Computed values

TiW2 (space group I4/mmm)
functional: rev-vdW-DF2
remark: doubtful: it includes the strain energy of another functional's geometry
enthalpy of formation: -0.04 eV atom⁻¹